First-principles data

Rb3U2PuO9 (space group P3m1) was studied in r²SCAN+U, where its electrons per atom (filled shells, Pu 6d) equals 1.4, its band centre from the valence band top (filled shells, Pu 6d) equals -3.43 eV, its electrons per atom (filled shells, Pu 5f) equals 4.8, its band centre from the valence band top (filled shells, Pu 5f) equals -1.55 eV, its electrons per atom (filled shells, O 2p) equals 4.7 and its band centre from the valence band top (filled shells, O 2p) equals -2.66 eV.
tetragonal Ta$_4$Co$_4$Si$_7$ (space group I4/mmm, tetragonal) was studied in DFT-r2SCAN, where its electrons per atom (filled shells, Ta 5d) equals 4.3, its band centre from the Fermi level (filled shells, Ta 5d) equals -3.09 eV, its electrons per atom (filled shells, Co 3d) equals 8.1, its band centre from the Fermi level (filled shells, Co 3d) equals -2.45 eV, its electrons per atom (filled shells, Si 3p) equals 2.9 and its band centre from the Fermi level (filled shells, Si 3p) equals -4.85 eV.
Within DFT-r2SCAN, B4 Er1 Mo1 (space group Pbam, no. 55) is found to have an electrons per atom (filled shells, Er 5d) of 2.0, a band centre from the valence band top (filled shells, Er 5d) of -3.71 eV, an electrons per atom (filled shells, Mo 4d) of 5.0, a band centre from the valence band top (filled shells, Mo 4d) of -3.12 eV, an electrons per atom (filled shells, B 2p) of 2.5 and a band centre from the valence band top (filled shells, B 2p) of -4.28 eV.
Within DFT-r2SCAN, rhombohedral Sr$_3$AgBiO$_6$ (space group R$\bar{3}$c, rhombohedral) is found to have an electrons per atom (filled shells, Ag 4d) of 9.9, a band centre from the valence band top (filled shells, Ag 4d) of -2.01 eV, an electrons per atom (filled shells, Bi 6s) of 1.0, a band centre from the valence band top (filled shells, Bi 6s) of -8.80 eV, an electrons per atom (filled shells, Bi 6p) of 1.1 and a band centre from the valence band top (filled shells, Bi 6p) of -4.14 eV.
Within r²SCAN+rVV10, tetragonal CsLi$_2$TeI (space group I4mm, tetragonal) is found to have an electrons per atom (filled shells, I 5p) of 5.7 and a band centre from the valence band top (filled shells, I 5p) of -2.61 eV.
monoclinic PdAu$_2$Sn$_2$Sb$_2$ (space group C2/m, monoclinic) was studied in DFT-r2SCAN, where its electrons per atom (filled shells, Sn 5p) equals 2.5, its band centre from the Fermi level (filled shells, Sn 5p) equals -3.42 eV, its electrons per atom (filled shells, Sb 5s) equals 1.8, its band centre from the Fermi level (filled shells, Sb 5s) equals -9.46 eV, its electrons per atom (filled shells, Sb 5p) equals 3.4 and its band centre from the Fermi level (filled shells, Sb 5p) equals -3.36 eV.
orthorhombic Zr$_2$Pd$_3$Si$_4$ (space group Cmce, orthorhombic) was studied in DFT-r2SCAN, where its electrons per atom (filled shells, Zr 4d) equals 3.2, its band centre from the Fermi level (filled shells, Zr 4d) equals -2.56 eV, its electrons per atom (filled shells, Pd 4d) equals 9.2, its band centre from the Fermi level (filled shells, Pd 4d) equals -4.65 eV, its electrons per atom (filled shells, Si 3p) equals 2.8 and its band centre from the Fermi level (filled shells, Si 3p) equals -4.20 eV.
SrAgIn3 (space group Cmcm) was studied in DFT-r2SCAN, where its electrons per atom (filled shells, Ag 4d) equals 9.8, its band centre from the Fermi level (filled shells, Ag 4d) equals -5.17 eV, its electrons per atom (filled shells, In 5s) equals 1.2, its band centre from the Fermi level (filled shells, In 5s) equals -5.50 eV, its electrons per atom (filled shells, In 5p) equals 2.4 and its band centre from the Fermi level (filled shells, In 5p) equals -2.67 eV.
RbCaCuH4 (space group P21/m) was studied in DFT-r2SCAN, where its electrons per atom (filled shells, Rb 4p) equals 6.0, its band centre from the valence band top (filled shells, Rb 4p) equals -11.16 eV, its electrons per atom (filled shells, Cu 3d) equals 9.8, its band centre from the valence band top (filled shells, Cu 3d) equals -1.77 eV, its electrons per atom (filled shells, H 1s) equals 1.5 and its band centre from the valence band top (filled shells, H 1s) equals -2.85 eV.
Within DFT-r2SCAN, orthorhombic Sc$_6$Ru$_5$Sn (space group Immm, orthorhombic) is found to have an electrons per atom (filled shells, Sc 3d) of 1.8, a band centre from the Fermi level (filled shells, Sc 3d) of -1.99 eV, an electrons per atom (filled shells, Ru 4d) of 7.5, a band centre from the Fermi level (filled shells, Ru 4d) of -1.89 eV, an electrons per atom (filled shells, Sn 5s) of 1.3 and a band centre from the Fermi level (filled shells, Sn 5s) of -8.26 eV.
Within DFT-r2SCAN, orthorhombic Rh$_4$PdB$_2$ (space group Ima2, orthorhombic) is found to have an electrons per atom (filled shells, Rh 4d) of 8.2, a band centre from the Fermi level (filled shells, Rh 4d) of -2.85 eV, an electrons per atom (filled shells, Pd 4d) of 9.2, a band centre from the Fermi level (filled shells, Pd 4d) of -3.07 eV, an electrons per atom (filled shells, B 2p) of 2.3 and a band centre from the Fermi level (filled shells, B 2p) of -4.86 eV.
triclinic C$_{14}$H$_9$Cl$_2$NO$_5$ (space group P$\bar{1}$, triclinic) was studied in r²SCAN+rVV10, where its electrons per atom (filled shells, C 2p) equals 2.6, its band centre from the valence band top (filled shells, C 2p) equals -4.93 eV, its electrons per atom (filled shells, H 1s) equals 0.7, its band centre from the valence band top (filled shells, H 1s) equals -5.53 eV, its electrons per atom (filled shells, O 2p) equals 4.3 and its band centre from the valence band top (filled shells, O 2p) equals -3.84 eV.
Within DFT-r2SCAN, monoclinic ZrNi$_4$ (space group C2/m, monoclinic) is found to have an electrons per atom (filled shells, Zr 4d) of 3.1, a band centre from the Fermi level (filled shells, Zr 4d) of -2.77 eV, an electrons per atom (filled shells, Ni 3d) of 8.8 and a band centre from the Fermi level (filled shells, Ni 3d) of -2.07 eV.
Within DFT-r2SCAN, orthorhombic MnFe$_2$Pd$_5$ (space group Pbam, orthorhombic) is found to have an electrons per atom (filled shells, Mn 3d) of 5.4, a band centre from the Fermi level (filled shells, Mn 3d) of -3.30 eV, an electrons per atom (filled shells, Fe 3d) of 6.4, a band centre from the Fermi level (filled shells, Fe 3d) of -3.86 eV, an electrons per atom (filled shells, Pd 4d) of 9.4 and a band centre from the Fermi level (filled shells, Pd 4d) of -3.21 eV.
Within DFT-r2SCAN, rhombohedral Na$_4$MgF$_6$ (space group R$\bar{3}$c, rhombohedral) is found to have an electrons per atom (filled shells, F 2p) of 5.8 and a band centre from the valence band top (filled shells, F 2p) of -0.96 eV.
Within DFT-r2SCAN, hexagonal LaAg$_3$Al$_2$ (space group P6/mmm, hexagonal) is found to have an electrons per atom (filled shells, La 5d) of 2.3, a band centre from the Fermi level (filled shells, La 5d) of -1.96 eV, an electrons per atom (filled shells, La 4f) of 0.1, a band centre from the Fermi level (filled shells, La 4f) of -1.87 eV, an electrons per atom (filled shells, Ag 4d) of 9.7 and a band centre from the Fermi level (filled shells, Ag 4d) of -5.34 eV.
Within DFT-r2SCAN, orthorhombic La$_6$Ir$_3$O (space group Cmc2$_1$, orthorhombic) is found to have an electrons per atom (filled shells, La 5d) of 2.0, a band centre from the Fermi level (filled shells, La 5d) of -2.28 eV, an electrons per atom (filled shells, La 4f) of 0.2, a band centre from the Fermi level (filled shells, La 4f) of -2.42 eV, an electrons per atom (filled shells, Ir 5d) of 8.0 and a band centre from the Fermi level (filled shells, Ir 5d) of -2.61 eV.
Within DFT-r2SCAN, hexagonal LaFeNi$_3$Cu (space group P$\bar{6}$m2, hexagonal) is found to have an electrons per atom (filled shells, Ni 3d) of 8.8, a band centre from the Fermi level (filled shells, Ni 3d) of -1.97 eV, an electrons per atom (filled shells, Cu 3d) of 9.7 and a band centre from the Fermi level (filled shells, Cu 3d) of -3.29 eV.
FeC6O2N6H8 (space group C2/m) was studied in r²SCAN+rVV10, where its electrons per atom (filled shells, N 2p) equals 3.5, its band centre from the valence band top (filled shells, N 2p) equals -5.56 eV, its electrons per atom (filled shells, H 1s) equals 0.5 and its band centre from the valence band top (filled shells, H 1s) equals -6.75 eV.
Within DFT-r2SCAN, hexagonal Pd$_2$TiIn (space group P6$_3$/mmc, hexagonal) is found to have an electrons per atom (filled shells, Pd 4d) of 9.2, a band centre from the Fermi level (filled shells, Pd 4d) of -3.73 eV, an electrons per atom (filled shells, Ti 3d) of 2.7, a band centre from the Fermi level (filled shells, Ti 3d) of -2.23 eV, an electrons per atom (filled shells, In 5s) of 1.2 and a band centre from the Fermi level (filled shells, In 5s) of -6.19 eV.
tetragonal ZrNbCu$_2$Sn$_4$ (space group P4mm, tetragonal) was studied in DFT-r2SCAN, where its electrons per atom (filled shells, Sn 5s) equals 1.3, its band centre from the Fermi level (filled shells, Sn 5s) equals -7.95 eV, its electrons per atom (filled shells, Sn 5p) equals 2.8 and its band centre from the Fermi level (filled shells, Sn 5p) equals -3.44 eV.
PbGaNbO5 (space group C2/c) was studied in DFT-r2SCAN, where its electrons per atom (filled shells, Ga 4p) equals 0.8, its band centre from the valence band top (filled shells, Ga 4p) equals -4.13 eV, its electrons per atom (filled shells, Nb 4d) equals 2.5, its band centre from the valence band top (filled shells, Nb 4d) equals -4.31 eV, its electrons per atom (filled shells, O 2p) equals 4.9 and its band centre from the valence band top (filled shells, O 2p) equals -2.88 eV.
Within r²SCAN+rVV10, triclinic C$_{18}$H$_{30}$CoN$_8$O$_{10}$ (space group P$\bar{1}$, triclinic) is found to have an electrons per atom (filled shells, Co 3d) of 7.2, a band centre from the valence band top (filled shells, Co 3d) of -1.66 eV, an electrons per atom (filled shells, C 2p) of 2.4, a band centre from the valence band top (filled shells, C 2p) of -5.93 eV, an electrons per atom (filled shells, O 2p) of 4.9 and a band centre from the valence band top (filled shells, O 2p) of -4.67 eV.
Rb2PbF4 (space group Pbam) was studied in DFT-r2SCAN, where its electrons per atom (filled shells, F 2p) equals 5.7 and its band centre from the valence band top (filled shells, F 2p) equals -2.39 eV.
Within DFT-r2SCAN, orthorhombic RbKF$_3$ (space group Imma, orthorhombic) is found to have an electrons per atom (filled shells, Rb 4p) of 6.0, a band centre from the valence band top (filled shells, Rb 4p) of -7.57 eV, an electrons per atom (filled shells, K 3p) of 6.0, a band centre from the valence band top (filled shells, K 3p) of -10.39 eV, an electrons per atom (filled shells, F 2p) of 5.6 and a band centre from the valence band top (filled shells, F 2p) of -1.69 eV.
Within DFT-r2SCAN, Er1 Ni10 Si2 (space group P4/nmm, no. 129) is found to have an electrons per atom (filled shells, Er 5d) of 2.4, a band centre from the Fermi level (filled shells, Er 5d) of -3.07 eV, an electrons per atom (filled shells, Ni 3d) of 8.9, a band centre from the Fermi level (filled shells, Ni 3d) of -1.96 eV, an electrons per atom (filled shells, Si 3p) of 3.1 and a band centre from the Fermi level (filled shells, Si 3p) of -4.84 eV.
tetragonal CaRuSb (space group P4/nmm, tetragonal) was studied in DFT-r2SCAN, where its electrons per atom (filled shells, Ru 4d) equals 7.8, its band centre from the Fermi level (filled shells, Ru 4d) equals -2.22 eV, its electrons per atom (filled shells, Sb 5s) equals 1.6, its band centre from the Fermi level (filled shells, Sb 5s) equals -10.27 eV, its electrons per atom (filled shells, Sb 5p) equals 3.9 and its band centre from the Fermi level (filled shells, Sb 5p) equals -3.73 eV.
Within r²SCAN+rVV10, C4H6CdClN2O4P (space group P-1) is found to have an electrons per atom (filled shells, Cd 4d) of 10, a band centre from the valence band top (filled shells, Cd 4d) of -6.15 eV, an electrons per atom (filled shells, C 2p) of 2.8, a band centre from the valence band top (filled shells, C 2p) of -5.19 eV, an electrons per atom (filled shells, P 3p) of 1.3 and a band centre from the valence band top (filled shells, P 3p) of -5.46 eV.
Mn2Te3 (space group P21/m) was studied in DFT-r2SCAN, where its electrons per atom (filled shells, Mn 3d) equals 5.4, its band centre from the Fermi level (filled shells, Mn 3d) equals -3.71 eV, its electrons per atom (filled shells, Te 5s) equals 1.9, its band centre from the Fermi level (filled shells, Te 5s) equals -11.40 eV, its electrons per atom (filled shells, Te 5p) equals 4.6 and its band centre from the Fermi level (filled shells, Te 5p) equals -2.96 eV.
Within DFT-r2SCAN, tetragonal Mg$_2$Co$_2$Ga (space group P4/mbm, tetragonal) is found to have an electrons per atom (filled shells, Co 3d) of 8.0, a band centre from the Fermi level (filled shells, Co 3d) of -1.83 eV, an electrons per atom (filled shells, Ga 4s) of 1.5, a band centre from the Fermi level (filled shells, Ga 4s) of -6.67 eV, an electrons per atom (filled shells, Ga 4p) of 3.0 and a band centre from the Fermi level (filled shells, Ga 4p) of -2.95 eV.
Within r²SCAN+U+rVV10, K2AgCu2Cl6 (space group C2/m) is found to have an electrons per atom (filled shells, Cl 3p) of 5.6 and a band centre from the Fermi level (filled shells, Cl 3p) of -2.89 eV.
Within r²SCAN+U+rVV10, MoBr4 (space group Cmc21) is found to have an electrons per atom (filled shells, Mo 4d) of 4.6, a band centre from the valence band top (filled shells, Mo 4d) of -3.37 eV, an electrons per atom (filled shells, Br 4p) of 5.2 and a band centre from the valence band top (filled shells, Br 4p) of -2.35 eV.